Simulation summary

[RPBE at r2SCAN's lattice] bixbyite In2O3, substitutional Mg on the In site (Mg_In), q = -1, point group S6: average distance between the defect Mg atom and 6 neighboring O atoms = 2.129 Å